When La2RhPdZn in P21/m is calculated with r2SCAN, the color coordinate L* is 76, the CIE a* is 0.00, the b* (CIELAB color) is 0.00 and the C*ab is 0.00.
We ran r2SCAN on Ca4Ga3Sn in Pmm2 and found that its color coordinate L* is 74, its CIE a* is -2, its b* (CIELAB color) is 7 and its C*ab is 7.
When Pd7GaTe2 in I4/mmm is calculated with r2SCAN, the color coordinate L* is 82, the CIE a* is 3, the b* (CIELAB color) is 7 and the C*ab is 7.
We ran r2SCAN on Y4GaAl12 in Im-3m and found that its color coordinate L* is 87, its CIE a* is 0.00, its b* (CIELAB color) is 4 and its C*ab is 4.
When TaWB in Cmcm is calculated with r2SCAN, the color coordinate L* is 77, the CIE a* is 1, the b* (CIELAB color) is 2 and the C*ab is 2.
When Sr2Pt2Au in C2/c is calculated with r2SCAN, the color coordinate L* is 73, the CIE a* is 0.00, the b* (CIELAB color) is 3 and the C*ab is 3.
We ran r2SCAN on ScZnAl in P-6m2 and found that its color coordinate L* is 74, its CIE a* is 2, its b* (CIELAB color) is 9 and its C*ab is 9.
We ran r2SCAN on MgCu2Ga in P6_3/mmc and found that its color coordinate L* is 85, its CIE a* is -8, its b* (CIELAB color) is 8 and its C*ab is 12.
When Sr2LaAu3 in Cmmm is calculated with r2SCAN, the color coordinate L* is 81, the CIE a* is -7, the b* (CIELAB color) is 46 and the C*ab is 47.
When Zr8C2N3 in C2/m is calculated with r2SCAN, the color coordinate L* is 71, the CIE a* is 5, the b* (CIELAB color) is 0.00 and the C*ab is 5.
We ran r2SCAN on Y5Ni2Al3 in Cmcm and found that its color coordinate L* is 77, its CIE a* is 0.00, its b* (CIELAB color) is 5 and its C*ab is 5.
When La3S5 in P63/mcm is calculated with r2SCAN, the color coordinate L* is 52, the CIE a* is -2, the b* (CIELAB color) is -8 and the C*ab is 8.
We ran r2SCAN on MgTiPt14 in P4/mmm and found that its color coordinate L* is 88, its CIE a* is -2, its b* (CIELAB color) is 4 and its C*ab is 4.
We ran r2SCAN on Cu3AuAl2 in C2/m and found that its color coordinate L* is 84, its CIE a* is 1, its b* (CIELAB color) is 3 and its C*ab is 3.
When LaMgCuGa in F-43m is calculated with r2SCAN, the color coordinate L* is 81, the CIE a* is 2, the b* (CIELAB color) is 6 and the C*ab is 7.
We ran r2SCAN on SrMg2Zn2 in C2/m and found that its color coordinate L* is 82, its CIE a* is 3, its b* (CIELAB color) is -3 and its C*ab is 5.
When SrMg4Cu in Pmma is calculated with r2SCAN, the color coordinate L* is 90, the CIE a* is -2, the b* (CIELAB color) is 0.00 and the C*ab is 2.
When Cu2AgIn in Fm-3m is calculated with r2SCAN, the color coordinate L* is 79, the CIE a* is 40, the b* (CIELAB color) is 10 and the C*ab is 41.
When Pd2Ge in P4/nmm is calculated with r2SCAN, the color coordinate L* is 79, the CIE a* is 5, the b* (CIELAB color) is 6 and the C*ab is 7.
When Sc2PdSi3 in P6/mmm is calculated with r2SCAN, the color coordinate L* is 77, the CIE a* is -2, the b* (CIELAB color) is 5 and the C*ab is 6.
We ran r2SCAN on ZrMoCr4 in F-43m and found that its color coordinate L* is 84, its CIE a* is 0.00, its b* (CIELAB color) is 1 and its C*ab is 1.
When CuAl7 in Fm-3m is calculated with r2SCAN, the color coordinate L* is 93, the CIE a* is 0.00, the b* (CIELAB color) is -1 and the C*ab is 1.
When TiCu8Zn2 in C2/m is calculated with r2SCAN, the color coordinate L* is 86, the CIE a* is -1, the b* (CIELAB color) is 0.00 and the C*ab is 1.
We ran r2SCAN+rVV10 on Sr4PtAsO in I4mm and found that its color coordinate L* is 61, its CIE a* is 9, its b* (CIELAB color) is -9 and its C*ab is 13.
When SrAgIn3 in I4mm is calculated with r2SCAN, the color coordinate L* is 80, the CIE a* is 4, the b* (CIELAB color) is -2 and the C*ab is 4.
We ran r2SCAN on L10 TiGa in P4/mmm and found that its color coordinate L* is 74, its CIE a* is 1, its b* (CIELAB color) is 1 and its C*ab is 2.
When Sc3MgO in Pmmm is calculated with r2SCAN, the color coordinate L* is 80, the CIE a* is -1, the b* (CIELAB color) is 11 and the C*ab is 11.
When V6CoPt in Pm-3 is calculated with r2SCAN, the color coordinate L* is 86, the CIE a* is 1, the b* (CIELAB color) is 5 and the C*ab is 6.
When Sc4MgC2Sb in P-6m2 is calculated with r2SCAN, the color coordinate L* is 74, the CIE a* is 1, the b* (CIELAB color) is 5 and the C*ab is 5.
We ran r2SCAN on Rh4SbAs3 in Pm and found that its color coordinate L* is 77, its CIE a* is 0.00, its b* (CIELAB color) is 3 and its C*ab is 3.
We ran r2SCAN on La2ON in P-3m1 and found that its color coordinate L* is 52, its CIE a* is 2, its b* (CIELAB color) is 1 and its C*ab is 2.
We ran r2SCAN on Rh5Ir6Zn in Immm and found that its color coordinate L* is 91, its CIE a* is 0.00, its b* (CIELAB color) is 2 and its C*ab is 2.